At the LDA level, Li3SbS4 (I-42m) shows a ΔEf of -0.93 eV/atom.
According to SevenNet-0+D3(BJ) (machine-learned potential), AlLiS2O8 (C2/m) has a ΔEf of -1.97 eV/atom.
According to vdW-DF3-opt2, Si3Ge2Sn (I-4m2) has a ΔEf of 0.07 eV/atom.
According to vdW-DF3-opt1, AuZnSr4 (P4/mmm) has a ΔEf of -0.28 eV/atom.
According to r²SCAN, Ni4Co4As3P (I4mm) has a ΔEf of -0.23 eV/atom.
According to HSE06, PdAuY2 (Fm-3m) (remark: doubtful: it includes the strain energy of another functional's geometry) has a ΔEf of -0.95 eV/atom.
At the r²SCAN level, B6AsP3Sb2 (P1) shows a ΔEf of -0.08 eV/atom.
According to HSE06, LuGaSe2 (Pm) (remark: doubtful: it includes the strain energy of another functional's geometry) has a ΔEf of -1.31 eV/atom.
According to rVV10, Bi2In2Te5 (P-3m1) has a ΔEf of -0.25 eV/atom.
According to LDA, Bi2Ca2Ba (P-3m1) has a ΔEf of -0.98 eV/atom.
At the mBEEF level, HfSn2SSe5 (P3m1) (remark: doubtful: it includes the strain energy of another functional's geometry) shows a ΔEf of -0.68 eV/atom.
At the PBEsol level, TlY2CsSe4 (P-6m2) shows a ΔEf of -1.56 eV/atom.
At the RPA@r²SCAN level, TlKO2 (R3m) shows a ΔEf of -1.18 eV/atom.
At the HSE06 level, MgGa3O (Pm-3m) shows a ΔEf of -0.11 eV/atom.
At the LDA level, RbNaZnO2 (C2/m) (remark: doubtful: it includes the strain energy of another functional's geometry) shows a ΔEf of -1.51 eV/atom.
At the LAK level, PdTi2ZrO (I4/mcm) (remark: doubtful: it includes the strain energy of another functional's geometry) shows a ΔEf of -1.35 eV/atom.
According to PET-OMAD-S (machine-learned potential), NaKTeBr6 (P312) has a ΔEf of -1.06 eV/atom.
At the PBEsol level, Al2In2P3Sb (Amm2) shows a ΔEf of -0.25 eV/atom.
At the HSE06 level, Sr2AuCoSi2 (P-4m2) (remark: not the ground state; doubtful: it includes the strain energy of another functional's geometry) shows a ΔEf of -0.40 eV/atom.
According to r²SCAN, Al5CoLa (P4/mmm) has a ΔEf of -0.35 eV/atom.
According to r²SCAN, GeS2 (P41212) has a ΔEf of -0.36 eV/atom. In experiments on GeS2 (phase not stated), the formation enthalpy is -125.4 kJ/mol (298 K).
At the AM05 level, Mn4Rh4Bi3Sb (P-43m) (remark: doubtful: it includes the strain energy of another functional's geometry) shows a ΔEf of 0.04 eV/atom.
At the r²SCAN level, Ba2Se3 (P-1) shows a ΔEf of -1.87 eV/atom.
At the PET-OMat-S (machine-learned potential) level, Ni3Ti2 (C2/m) shows a ΔEf of -0.38 eV/atom.